{"formula": "cubic C", "sg": "Fd-3m", "case": "substitutional nickel (Ni_C), charge 0, spin 1, about C3v symmetry, nucleus: Ni with 4 C at 1.76 to 1.77 Å, part of the defect and with the most spin", "xc": "r2SCAN on HSE06 geometries", "remark": "transition-metal guests' couplings missed their lab check; much of the isotropic part may be the PAW potential's error; the orbital term is left out, and may be large", "⁶¹Ni isotropic hyperfine coupling constant a_iso [MHz]": 21.3}
{"formula": "a-In-Ga-O (cation ratio In:Ga = 3:1)", "case": "Ga atom (with a share of the trapped electrons; neighbours O at 1.88, 1.88 and 2.00 Å; nearest metal In at 2.67 Å; 1.7 Å from the defect) at an O vacancy holding one H (charge -1; as H on metal; the missing O was bonded to 3 In and 1 Ga; nearest metals Ga at 1.7 Å, In at 1.9 Å, In at 2.4 Å, In at 2.5 Å and In at 3.6 Å)", "xc": "r2SCAN ΔSCF", "remark": "not checked against measurements; a learned potential made the glass; it may ionize in a larger cell; metals trap two of the electrons, and in HSE06 such forms are almost never as stable as charge +1; without the cell's charged background, about 0.2 eV higher per unit of positive charge", "Ga 2p binding energy relative to the average for gallium in the defect-free film [eV]": -0.36}
{"formula": "4H-SiC", "case": "boron-chlorine pair (B_C–Cl_C), 4H polytype, charge +1, spin 1/2, on the hexagonal site of C and the quasi-cubic site of C, about Cs symmetry, nucleus: B with 4 Si at 1.85 to 1.94 Å, part of the defect, 5.39 Å from the atom with the most spin", "xc": "PBEsol on HSE06 geometries", "isotropic component of the boron-11 hyperfine interaction [MHz]": -0.11, "axial part b of the boron-11 hyperfine tensor (where A∥ = a + 2b) [MHz]": 0.14, "nuclear quadrupole coupling constant of ¹¹B [MHz]": -0.44, "Voronoi spin population of the atom [electrons]": 0.001}
{"formula": "N at the Σ19 (331)[1-10] symmetric tilt grain boundary in fcc Cu", "case": "interstitial, 0.9 solute atoms per nm²", "xc": "PBEsol + Landauer transport", "remark": "the same calculation in r2SCAN missed its lab check on pure metals' clean boundaries; may not be converged", "RA_doped − RA_clean [fΩ m²]": 0.102, "specific resistance [fΩ m²]": 0.354, "average probability of electron reflection [%]": 29.1, "area-normalized Landauer conductance [×10¹⁵ S/m²]": 0.8207}